Computed values

Within RPBE, the (101) surface plane of PrRu2B (Pnma) is found to have a RPBE molecular adsorption energy of N2 of -1.70 eV.